Computed values

[HSE06@PBE] ordered ZrSn0.5Si0.5O4 (I-4m2, #119): theoretical direct gap Eg,dir = 5.185 eV
[PET-OMAD-S (machine-learned potential)] AgSbTe2 (R-3m), (11-20) surface, 6.5 Å film: surface energy σ = 0.5 J/m2
[HSE06@PBE] MoSeTe (P63mc), sheet, 3 layers (remark: doubtful: the step to a band edge, which was taken from another method's bands, may not hold here): ionisation energy = 5.6 eV
[HSE06@PBE] wurtzite AlN (P63mc), (10-10) surface, 13.6 Å film: E_vac − E_CBM = 2.6 eV; vs observed: AlN (P63mc): electron affinity 1.9 eV
[GGA-PBE] Cu3BrI2 (Imm2, #44), (100) slab, thickness t = 4.2 Å: E_vac − E_CBM = 2.9 eV
[GGA-PBEsol] SnSi2Ge3 (I-4m2, #119) (remark: doubtful: the gap is so narrow that the bands may be inverted): reciprocal of the direction-averaged inverse hole effective mass = 0.077 m0
[GGA-PBEsol] Ga5Al2Sb7 (Imm2, #44), Li_i^{0}, 28-atom cell, μi = μi(pure element): ΔEf = -0.1 eV
[GGA-PBEsol] HfZrCN (P21/m, #11), (010) slab, thickness t = 6.5 Å: workfunction = 3.4 eV
[r2SCAN+rVV10] ordered Mg0.4Zn0.6O (R3m, #160), Mn_Zn (site 3 of 3), 11.1% Mn-doped: total magnetic moment per cell = 5 μ_B, maximum spin magnetic moment on a single atom = 4.401 μ_B
[rigid-ion Morse (force field)] TiGeO4 (Cmmm): average volume per atom = 10 Å3/atom
[PBE+D3(BJ)] Si2CGe (Pmn21, #31): average volume per atom = 16 Å3/atom
[r2SCANh] 3R-copper indium oxide, (11-20) slab, thickness t = 5.0 Å: ionisation energy = 5.0 eV